Computed values

[transition-state theory on rev-vdW-DF2//r2SCAN+rVV10] a-Si₃N₄ (F: 4.3 nm⁻², NH: 4.3 nm⁻²), reaction F* + Hf(MeCp)2Me(OMe) → OMe* + Hf(MeCp)2MeF (Hf(MeCp)2Me(OMe) = methoxo(methyl)bis(methylcyclopentadienyl)hafnium), 1.16 nm² slab cell, gas phase at 10 Pa (remark: this method missed its lab check on sticking probabilities; a higher saddle may lie on the way; its edge-sharing tetrahedra may be unusually reactive; one patch of a glass that a learned potential made; the slab has a lower form): log10 of the rate constant of the reaction from the adsorbed state in s⁻¹ (250 °C) = -0.4
[transition-state theory on optB88-vdW//r2SCAN+rVV10] bare (100) face of TiN, Mo(CO)6 adsorbed on a full inhibitor layer of (dimethylamino)dimethyl(octyl)silane (bound by SiMe2(nOct)(NMe2) → SiC12H28N* + ½ H2; 1.1 per nm²), less one molecule per cell,, 1.78 nm² slab cell, gas phase at 10 Pa (remark: not checked against measurements; its electronic state is in doubt; with estimated vibrations): log10 of the equilibrium fractional coverage by the intact molecule, ignoring reactions (250 °C) = -0.1
[transition-state theory on rev-vdW-DF2//r2SCAN+rVV10] a-SiO₂ (4.1 OH/nm²), reaction OH* + Si(nBu)(OH)3 → C4H11O3Si* + H2O (Si(nBu)(OH)3 = butyltrihydroxysilane), 1.45 nm² slab cell, gas phase at 10 Pa (remark: this method missed its lab check on sticking probabilities; a higher saddle may lie on the way; one patch of a glass that a learned potential made; the adsorbed and transition states count from slightly different forms of the surface; the reference surface relaxed to a lower form; the slab has a lower form): log10 of the rate constant of the reaction from the adsorbed state in s⁻¹ (250 °C) = 0.5
[optB88-vdW//r2SCAN+rVV10] bare Ru(0001) surface, reaction [C8H17S]* + HfCp(NMe2)3 → NMe2* + [C8H17S]Hf(C5H5)(NMe2)2 (HfCp(NMe2)3 = (cyclopentadienyl)tris(dimethylamido)hafnium) at a full inhibitor layer of 1-octanethiol (bound by OctSH → C8H17S* + ½ H2; 5.7 per nm²), 1.57 nm² supercell (remark: not checked against measurements; from a constrained structure, not a true saddle): transition-state energy (relative to the separated reactants) = 9.68 eV, activation barrier (from the adsorbed state) = 10.40 eV
[r2SCAN+rVV10] bare W(110) surface, reaction [C2H6N]* + Hf(MeCp)2Me2 → Me* + [C2H6N]Hf(MeCp)2Me (Hf(MeCp)2Me2 = dimethylbis(methylcyclopentadienyl)hafnium) at a full inhibitor layer of bis(dimethylamino)dimethylsilane (bound by SiMe2(NMe2)2 → SiC4H12N* + C2H6N*; 1.3 per nm²), 1.48 nm² supercell (remark: not checked against measurements): reaction energy (from the separated reactants to the adsorbed products) = -0.24 eV
[optB88-vdW//r2SCAN+rVV10] bare Mo(110) surface, reaction [C6H5N]H* + Si(NCO)4 → [C6H5N]Si(NCO)3* + HNCO at a full inhibitor layer of aniline (bound by aniline → C6H6N* + ½ H2; 2.6 per nm²), 1.54 nm² supercell (remark: not checked against measurements): reaction energy (from the separated reactants to the adsorbed products) = 0.24 eV, reaction energy (from the separated reactants to the separated products) = 0.05 eV
[HSE06-D3(BJ)//r2SCAN+rVV10] Si(100)-(2×1), with one NH2 and one H on each dimer, and every NH2 on the same side of the row, reaction MoCl5 → MoCl5* (in which the surface's Si-Si bond parts), 1.18 nm² cell (remark: r2SCAN+rVV10 missed its lab check on barriers; includes a rearrangement of the surface; its electronic state is in doubt; the adsorbed molecule has a nearly broken bond): activation barrier (from the adsorbed state) = 2.15 eV
[rev-vdW-DF2//r2SCAN+rVV10] bare Cu(100) surface, reaction Ru(EtCp)2 → C14H17Ru* + H* (by C-H scission; Ru(EtCp)2 = bis(ethylcyclopentadienyl)ruthenium) at a full inhibitor layer of (dimethylamino)trimethylsilane (bound by SiMe3(NMe2) → SiC5H14N* + ½ H2; 2.0 per nm²), less one molecule per cell,, 1.01 nm² supercell (remark: not checked against measurements): transition-state energy (relative to the separated reactants) = 0.38 eV, shift of the transition-state energy by the inhibitor (inhibited less uninhibited surface, each at its best site) = 0.09 eV, reaction energy (from the separated reactants to the adsorbed products) = -0.27 eV
[transition-state theory on optB88-vdW//r2SCAN+rVV10] a-HfO₂ (6.7 OH/nm²), reaction HfCl4 → HfCl3* + Cl* at a full inhibitor layer of benzotriazole (bound by benzotriazole + OH* → C6H4N3* + H2O; 4.2 per nm²), less one molecule per cell,, 1.19 nm² slab cell, gas phase at 10 Pa (remark: not checked against measurements; from a constrained structure, not a true saddle; one patch of a glass that a learned potential made; other bonds change too; the top may be a constrained point on the way into the layer; with estimated vibrations): log10 of the reverse rate constant in s⁻¹ (250 °C) = 4.8
[r2SCAN+rVV10] bare cubic TaN(100), distorted, reaction Hacac → acac* + H* (by O-H scission, with the H going to the surface's N; Hacac = acetylacetone (enol)), 1.54 nm² supercell (remark: not checked against measurements; a structure isn't fully relaxed; its electronic state is in doubt; the ideal slab's distortion is peculiar to this cell): reaction energy (from the separated reactants to the adsorbed products) = -3.53 eV
[optB88-vdW//r2SCAN+rVV10] hydroxylated wurtzite ZnO(0001), with 5.6 bridging OH per nm², MoO2Cl2 adsorbed on a full inhibitor layer of butanethiol (bound by BuSH + OH* → C4H9S* + H2O; 5.5 per nm²), less one molecule per cell,, 1.44 nm² cell (remark: not checked against measurements; it binds more strongly between the inhibitors; the polar slab has an unscreened field): molecular adsorption energy (negative if bound) = -0.50 eV
[r2SCAN+rVV10] a-MoO₃ surface (4.1 OH nm⁻²) representing the native oxide of molybdenum, reaction Ru(EtCp)2 → C14H17Ru* + H* (by C-H scission; Ru(EtCp)2 = bis(ethylcyclopentadienyl)ruthenium) at a full inhibitor layer of butanethiol (bound by BuSH + OH* → C4H9S* + H2O; 4.1 per nm²), 1.46 nm² supercell (remark: not checked against measurements; a surface atom is drawn up, over an unknown barrier; one patch of a glass that a learned potential made): reaction energy (from the separated reactants to the adsorbed products) = 0.59 eV
[transition-state theory on ωB97M-V//r2SCAN+rVV10] hydroxylated monoclinic ZrO2(-111), with 4.5 bridging OH per nm², carrying the product of Ru(chd)(CO)3 → Ru(chd)(CO)2* + CO, reaction Ru(chd)(CO)2* + H2 → Ru(chd)(CO)(H2)* + CO, 1.33 nm² slab cell, gas phase at 10 Pa (remark: not checked against measurements): log10 of the rate constant of the reaction from the adsorbed state in s⁻¹ (250 °C) = 0.9
[rev-vdW-DF2//r2SCAN+rVV10] amorphous Al2O3 with 7.2 OH per nm², reaction O-H* + WOCl4 → O-WOCl3* + HCl at a full inhibitor layer of aniline (bound by aniline + OH* → C6H6N* + H2O; 4.5 per nm²), less one molecule per cell,, 1.11 nm² cell (remark: not checked against measurements; one patch of a glass that a learned potential made; the slab has a lower form): reaction energy (from the separated reactants to the separated products) = 1.03 eV
[optB88-vdW//r2SCAN+rVV10] a-Ta₂O₅ (4.7 OH/nm²), reaction MoCp2H2 → MoH(C5H5)2* + H* (MoCp2H2 = bis(cyclopentadienyl)dihydridomolybdenum), 1.27 nm² supercell (remark: r2SCAN+rVV10 missed its lab check on barriers; one patch of a glass that a learned potential made; the slab has a lower form): activation barrier (from the adsorbed state) = 1.78 eV, transition-state energy (relative to the separated reactants) = 0.33 eV